DFT results

## Ni2Cu3 (C2/m), (001) surface, 8.0 Å film
r2SCAN meta-GGA results
work function Φ: 4.44 eV

## Co2HfSi2(100) (I4/mmm), film 9.3 angstroms in thickness
DFT (PBE) results
work function Φ: 4.57 eV

## W3Ge2Si4, (100)-oriented film, approximately 12 Å in thickness, {112}-oriented in the parent tetragonal frame, platinum in place of the outermost silicon
revPBE results
work function Φ: 4.46 eV

## MnP-type PtSi(100), film 11.2 angstroms in thickness
DFT (PBEsol) results
work function Φ: 5.03 eV
measured: PtSi (Pnma): work function = 5.4 eV (approximate mid-value of reported values)

## WC-type NbN(11-20), film 7.3 angstroms in thickness
DFT (PBE) results
work function Φ: 4.11 eV
measured: NbN (phase not stated): work function = 3.92 eV

## IrSi2, (111)-oriented film, approximately 10 Å thick, with Al on the outermost Si sites
BLYP results
remark: doubtful
work function Φ: 3.48 eV

## HfZrTaSe6, bismuth atom occupying a selenium lattice site (next to 2 Ta and 1 Zr) in a sheet, 1 out of 18
DFT (PBE) results
remark: doubtful
work function Φ: 4.80 eV

## tetragonal WSi2(110) (I4/mmm), film 11.4 angstroms in thickness
DFT (PBE) results
work function Φ: 4.30 eV
measured: WSi2 (I4/mmm): work function = 4.62 eV

## K4PtNi(11-20) (R-3m), film 10.7 angstroms in thickness
DFT (PBEsol) results
remark: doubtful
work function Φ: 2.15 eV

## NaLi6Sc(10-10) (R-3m), film 4.3 angstroms in thickness
DFT (PBEsol) results
work function Φ: 2.82 eV

## WMo2Si6, (001)-oriented film, approximately 10 Å in thickness, {100}-oriented in the parent tetragonal frame, tantalum in place of the outermost molybdenum
AM05 results
work function Φ: 4.59 eV

## TiMoAl6(010) (C2/m), film 3.8 angstroms in thickness
r²SCAN+D3(BJ)-ATM results
work function Φ: 4.30 eV